HSE06 run on wurtzite-structure Al0.83Sc0.17N with 8.33% of its cation sites occupied by In, cell and ions relaxed to zero stress, single Al36Sc8In4N48 SQS cell (remark: the same calculation in r2SCAN+rVV10 missed its lab check) finished: ion-clamped dielectric constant perpendicular to c = 4.60, ε∞,∥ = 4.81
r2SCAN+rVV10 run on wurtzite-type GaN with magnesium substituted on 16.7% and hafnium on 16.7% of the cation sites, (0001) film, +2% biaxial strain, one Ga32Mg8Hf8N48 SQS (remark: this method missed its lab check) finished: ion-clamped dielectric constant perpendicular to c = 5.66, ε∞,∥ = 5.82
r2SCAN+rVV10 run on wurtzite AlN with Mg on 16.7% of the cation sites and Ti on 16.7% of the cation sites, (0001) film at +3% biaxial strain, one quasi-random Al32Mg8Ti8N48 cell (remark: this method missed its lab check) finished: ion-clamped dielectric constant perpendicular to c = 5.05, ε∞,∥ = 5.41
r2SCAN run on wurtzite-type GaN with strontium substituted on 4.17% and zirconium on 4.17% of the cation sites, cell and ions relaxed to zero stress, single Ga44Sr2Zr2N48 SQS cell (remark: the same calculation in r2SCAN+rVV10 missed its lab check) finished: ion-clamped dielectric constant perpendicular to c = 5.61, ε∞,∥ = 5.79
LDA run on wurtzite Al0.67Sc0.33N with Zn on 8.33% of the cation sites and Hf on 8.33% of the cation sites, stress-free, one quasi-random Al24Sc16Hf4Zn4N48 cell (remark: the same calculation in r2SCAN+rVV10 missed its lab check) finished: ion-clamped dielectric constant perpendicular to c = 5.87, ε∞,∥ = 6.34
r2SCAN run on wurtzite-structure AlN with 8.33% of its cation sites occupied by Y, (0001) film, +2% biaxial strain, one Al44Y4N48 SQS (remark: the same calculation in r2SCAN+rVV10 missed its lab check) finished: ion-clamped dielectric constant perpendicular to c = 4.49, ε∞,∥ = 4.63
r2SCAN+rVV10 run on hexagonal wurtzite Al0.67Sc0.33N with a cation-site Si fraction of 4.17% and an anion-site C fraction of 4.17%, cell and ions relaxed to zero stress, single Al30Sc16Si2C2N46 SQS cell (remark: this method missed its lab check) finished: ion-clamped dielectric constant perpendicular to c = 5.11, ε∞,∥ = 5.40
r2SCAN run on w-GaN:Sc with Sc at 16.7% of cation sites, located in every other (0001) cation plane, σ = 0, Ga40Sc8N48 supercell (remark: the same calculation in r2SCAN+rVV10 missed its lab check) finished: ion-clamped dielectric constant perpendicular to c = 5.61, ε∞,∥ = 5.70
HSE06 run on wurtzite AlN:Mg (6.25% of cation sites) with compensating N vacancies (2.08% of N sites), cell and ions relaxed to zero stress, single Al45Mg3N47 SQS cell (remark: the same calculation in r2SCAN+rVV10 missed its lab check) finished: ion-clamped dielectric constant perpendicular to c = 4.16, ε∞,∥ = 4.35
r2SCAN run on wurtzite GaN with Zn on 25% of the cation sites and Zr on 25% of the cation sites, stress-free, one quasi-random Ga24Zn12Zr12N48 cell (remark: the same calculation in r2SCAN+rVV10 missed its lab check) finished: ion-clamped dielectric constant perpendicular to c = 6.34, ε∞,∥ = 6.48
PBEsol run on wurtzite-structure AlN with 8.33% of its cation sites occupied by Sc, (0001) film, +2% biaxial strain, one Al44Sc4N48 SQS (remark: the same calculation in r2SCAN+rVV10 missed its lab check) finished: ion-clamped dielectric constant perpendicular to c = 4.82, ε∞,∥ = 5.06
r2SCAN run on wurtzite AlN:Hf with 6.25% cation-site substitution and 2.08% of cation sites vacant for charge compensation, (0001) film, +2% biaxial strain, one Al44Hf3N48 SQS (remark: the same calculation in r2SCAN+rVV10 missed its lab check) finished: ion-clamped dielectric constant perpendicular to c = 4.43, ε∞,∥ = 4.60
r2SCAN+rVV10 run on wurtzite AlN with Sr on 12.5% of the cation sites and Si on 12.5% of the cation sites, stress-free, one quasi-random Al36Sr6Si6N48 cell (remark: this method missed its lab check) finished: ion-clamped dielectric constant perpendicular to c = 4.59, ε∞,∥ = 4.66
r2SCAN+rVV10 run on wurtzite-type AlN with zinc substituted on 8.33% and zirconium on 8.33% of the cation sites, (0001) film, -1% biaxial strain, one Al40Zn4Zr4N48 SQS (remark: this method missed its lab check) finished: ion-clamped dielectric constant perpendicular to c = 4.68, ε∞,∥ = 4.98
HSE06 run on wurtzite AlN with Ca on 8.33% of the cation sites and Ge on 8.33% of the cation sites, stress-free, one quasi-random Al40Ca4Ge4N48 cell (remark: the same calculation in r2SCAN+rVV10 missed its lab check) finished: ion-clamped dielectric constant perpendicular to c = 4.33, ε∞,∥ = 4.49
PBEsol run on wurtzite AlN with Zn on 16.7% of the cation sites and Si on 16.7% of the cation sites, (0001) film at +3% biaxial strain, one quasi-random Al32Zn8Si8N48 cell (remark: the same calculation in r2SCAN+rVV10 missed its lab check) finished: ion-clamped dielectric constant perpendicular to c = 4.97, ε∞,∥ = 5.12